DFT results

Compound; System; Functional; Remark; Result
amorphous indium-gallium oxide (2:1 In:Ga); "O atom (bonded to 3 In and 1 Ga; to 2 In and 1 Ga without the defect; 2.85 Å from the defect) at interstitial H (charge -1; as H on metal; nearest metals In at 1.8 Å, Ga at 2.5 Å, Ga at 2.8 Å, Ga at 2.9 Å and Ga at 3.0 Å)"; DFT (r2SCAN); "such values missed their lab check; a learned potential made the glass; usually not the lowest form at this charge; includes a lasting rearrangement of the glass; the sign means little, as η is near 1"; "C_Q (e²qQ/h) of ¹⁷O 3.27 MHz; asymmetry parameter of the nuclear quadrupole interaction 0.90"
amorphous In-Ga-Zn oxide (In:Ga:Zn = 3:2:1); Zn atom (bonded to 5 O at 2.00 to 2.28 Å), defect-free, quenched sample 5; DFT (r2SCAN); "such values missed their lab check; a learned potential made the glass"; "QCC C_Q for Zn-67 22.2 MHz; asymmetry parameter of the nuclear quadrupole interaction 0.20"
a-In–Ga–Zn–O with cation ratio In:Ga:Zn = 2:1:3; "O atom (bonded to 1 In, 1 Ga and 1 Zn; 3.85 Å from the defect) at interstitial H (charge +1; as a hydroxyl; nearest metals Ga at 2.2 Å, Zn at 2.4 Å, Zn at 2.6 Å, Ga at 2.9 Å and In at 2.9 Å)"; HSE06 on r2SCAN geometries; "such values missed their lab check; a learned potential made the glass"; C_Q (e²qQ/h) of ¹⁷O 6.37 MHz
Ru(0001), with a quarter layer of O in hcp hollows (2×2); C atom (bonded to H and 2 C) of intact adsorbed 2,2,6,6-tetramethyl-3,5-heptanedione (enol), coverage 0.57 per nm²; r2SCAN+rVV10; -; "length of the C–H bond 1.08 Å; shortest C–C bond length 1.38 Å; max. C-C bond distance 1.42 Å; z − z(top heavy atom of the adsorbate-free surface) 3.0 Å"
excess Sn atom in non-crystalline Zr2Al2O7; +2 charge state, average over supercells; DFT (r2SCAN); "not checked against measurements; a learned potential made the glass; a lower path may be missing"; effective migration barrier over 10 Å, measured from the lowest site 4.26 eV
reaction Al(N(CH3)2)2(CH3)* → Al(N(CH3)2)(CH3)* + N(CH3)2* on Al-terminated Al3Ti(110) precovered with 8.6 C per nm²; 1.4 nm² surface supercell; optB88-vdW//rev-vdW-DF2; "the same calculation in rev-vdW-DF2 missed its lab check on clean surfaces' barriers; the layer has a lower arrangement that the search missed; the surface itself rearranges; counts from the reactant's rearranged layer; may include a further rebuilding of the surface; any barrier to entering the layer is left out"; E_a,app (from the gas-phase reactant) -4.15 eV
initially bare Si(100), with buckled dimers (p(2×2)), then modified (added Br: 5.1 per nm²); recoil ejection of SiBr from the surface, kick along the outward normal to the group SiBr as a whole, which has 3 Si-Si bonds to the surface and whose Si lies 2.10 Å below the highest atom, 1.18 nm² cell at 0 K; DFT (r2SCAN); this method missed its lab check on differences between elements' cohesive energies; energy cost of removing a neutral SiBr group with both fragment and surface held rigid 6.10 eV
the reaction CHCHCHCCHCH* → CHCHCCHCHC* + H* on Rh(100); -; r2SCAN+rVV10//rev-vdW-DF2; not checked against measurements; reaction energy E_rxn, non-interacting separate adsorbates -0.21 eV